DFT results

crystal  space group  case  functional  remark  result
aqueous-phase attack of the H2F3⁻ ion that cleaves the Si–N bond of Si(NHSiH3)(OH)2-NHSiH3 (a cluster representing silicon nitride)  -  associative pathway, 3 additional explicit waters, etchant concentration 1 mol/L  LC-ωPBE-D3(BJ)/SMD//B3LYP-D4  this method missed its lab check; the change with temperature is unreliable; ωB97M-V's Si-N barriers are far below those from measured etch rates  log10 of the Eyring rate per bond in s⁻¹ (80 °C, 1 mol/L of etchant) 2.6
Al/Ru-terminated RuAl(110) with adsorbed CHCCCH  -  -  optB88-vdW//rev-vdW-DF2  the same calculation in rev-vdW-DF2 missed its lab check  adsorption energy (negative if bound) -3.83 eV; formation energy (against CH4(g) and H2(g)) 4.88 eV
clean wurtzite ZnO(10-10)  -  ordered monolayer of the phosphonic acid C10H6F17O3P (R-PO(OH)2 → RPO3H* + H*, R = 1H,1H,2H,2H-perfluorodecyl, H* on a surface anion), Γ = 1.99 molecules nm⁻², 1/cell  rev-vdW-DF2  this kind of calculation missed its lab check; such tilts were far too large  tilt of the tails from the surface normal 62 degrees
dissociation of adsorbed RhF6 into adsorbed RhF5 and F on C2H5-precovered Rh(111) (5.0 C2H5 per nm²)  -  1.01 nm² surface supercell  r2SCAN+rVV10//rev-vdW-DF2  the same calculation in rev-vdW-DF2 missed its lab check on clean surfaces' barriers; the energy of spin polarization is rev-vdW-DF2's; the slab's lower magnetic state isn't used  activation barrier from the adsorbed reactant 1.11 eV
amorphous In-Ga-Zn oxide (In:Ga:Zn = 5:1:3)  -  O atom (bonded to 4 In; 2.91 Å from the defect) at interstitial H (charge +1; as a hydroxyl; nearest metals Ga at 2.5 Å, In at 2.6 Å, In at 2.6 Å, In at 2.9 Å and In at 3.1 Å)  HSE06 on r2SCAN geometries  such values missed their lab check; a learned potential made the glass; the sign means little, as η is near 1  quadrupole coupling C_Q of ¹⁷O 4.05 MHz
amorphous In-Ga-Zn oxide (In:Ga:Zn = 10:1:1)  -  In atom (neighbours O at 2.12, 2.14, 2.15, 2.18, 2.30 and 2.33 Å; nearest metal Zn at 2.93 Å; 3.96 Å from the defect) at an O vacancy (charge +2; the missing O was bonded to 4 In; nearest metals In at 2.1 Å, In at 2.2 Å, In at 2.5 Å, In at 2.7 Å and In at 3.0 Å)  r2SCAN ΔSCF  not checked against measurements; a learned potential made the glass; includes a lasting rearrangement of the glass; without the cell's charged background, about 0.2 eV higher per unit of positive charge  core-level In 3d binding-energy shift (relative to its element's mean in the defect-free film) -0.19 eV
B-site gallium with a neighboring hydrogen adatom in a substrate-free single layer of h-BN  -  -  r2SCAN+rVV10  -  most stable charge with Fermi level in mid gap -1 e
(111) facet of SrF2  -  reaction Sr(acnac)* + F* + Hacnac(g) → Sr(acnac)2* + HF(g) (acnac = 4-iminopent-2-en-2-olate) at a top Sr atom (originally bonded to 7 F), surface unit cell of 1.29 nm²  rev-vdW-DF2//r2SCAN+rVV10  not checked against measurements  reaction energy of the ligand's uptake 0.92 eV
elementary step SiH3N(CH3)2* → SiH2N(CH3)2* + H* on the Si-terminated (10-12) surface of TaSi2 at a preadsorbed Si coverage of 11.8 nm⁻²  -  1.53 nm² surface supercell  rev-vdW-DF2  the saddle has no imaginary mode on a rigid slab  Si-H distance in the transition state (breaking bond) 1.63 Å; net Bader charge on the adsorbate in the transition state -0.40 e; zero-point correction to the forward barrier -0.07 eV
the gas-phase dissociation SbH(iPr)2⁺ → Sb(iPr)2 + H⁺  -  -  ωB97M-V//ωB97X-D3(BJ)  not checked against measurements  dissociation energy at 0 K 8.51 eV
amorphous multicomponent oxide with In, Ga and Zn cations in a mole ratio of 1:4:1  -  O atom (bonded to 2 In and 1 Ga; 3.40 Å from the defect) at an O vacancy holding one H (charge +1; as H on metal; the missing O was bonded to 2 Ga and 1 Zn; nearest metals Ga at 1.9 Å, Ga at 1.9 Å, Zn at 2.3 Å, Zn at 3.6 Å and Zn at 3.7 Å)  LAK on r2SCAN geometries  such values missed their lab check; a learned potential made the glass  quadrupole coupling C_Q of ¹⁷O 4.75 MHz
a free-standing (010) film of 10 cation layers cut from β (C2/m) Ga2O3  -  indexed on a 12.2 × 3.0 × 5.8 Å cell, with 2 H2O taken up on each face per 69 Å² cell  r2SCAN+rVV10  not checked against measurements  surface stress along the cell's 5.81 Å edge (positive if tensile) -0.02 N/m; surface stress perpendicular to the cell's 5.81 Å edge (positive if tensile) 0.93 N/m; magnitude of the shear surface stress along the cell's 5.81 Å edge 0.45 N/m
bare C54-TiSi2(001)  -  Cl atom (in Cl3W; bonded to W) of reacted WCl6 (split into Cl3W (on Si and Ti) and 3 × Cl (on Ti)), coverage 0.64 per nm²  r2SCAN ΔSCF on r2SCAN+rVV10 geometries  not checked against measurements; the thin slab distorts; the surface is metastable, as it has a lower form; other products may be lower  initial-state part of the Cl 2p3/2 shift (relative to Cl bonded to W in gaseous WCl6, after adding the adsorbate-free surface's work function) -2.46 eV
H interstitial near the SiO2/GaN(1-100) interface  -  on the a-SiO2 side, 3.3 Å from interface 1, bonds: 1 O at charge +1, 1 Si at charge -1  r2SCAN  one site in one model; one charge is only metastable; its depth differs with its charge; the same calculation in HSE06 missed its lab check  transition level above valence band of GaN (+1/0) 3.99 eV; transition level above valence band of GaN (+1/-1) 2.49 eV
luzonite Ga0.75Al0.25As  No. 215  Sb-for-Al substitution, ordered alloy  HSE06  -  distance from the Sb atom to its nearest neighbour, As (charge +2) 2.59 Å; displacement of the Sb atom from the lattice site (charge +2) 0.00 Å
a Si dangling bond (backed by three Si) near the interface of HfSiO4 on Si(001)  -  0.6 Å into the Si from interface 1, the upper (001) face of Si against HfSiO4, total charge 0, reaction: Si-H → H in one of that atom's back bonds  r2SCAN  one path at one site in one model; the same calculation in HSE06 missed its lab check  forward barrier 1.68 eV; reverse barrier 0.11 eV; reaction energy (final less initial state) 1.58 eV